Computed values

crystal	symmetry	method	result
HgF2	P-3m1	rev-vdW-DF2	D_calc 8.61 g/cm3; signed distance to the hull of all other phases (positive above) 73 meV/atom
orthorhombic La3Ir2Cu2Zn4	Immm, #71	r2SCAN	D_calc 9.19 g/cm3; signed distance to the hull of all other phases (positive above) 47 meV/atom; E_coh 4.07 eV/atom; density of states at the Fermi level 0.46 per eV per atom
tetragonal HfPd2Pt	P4/mmm, #123	r2SCAN	D_calc 15.34 g/cm3; signed distance to the hull of all other phases (positive above) -2 meV/atom; E_coh 6.04 eV/atom; density of states at the Fermi level 0.11 per eV per atom
trigonal Ca4O3(OH)2	P-3m1, #164	r2SCAN+rVV10	D_calc 3.02 g/cm3; signed distance to the hull of all other phases (positive above) 11 meV/atom; E_coh 5.24 eV/atom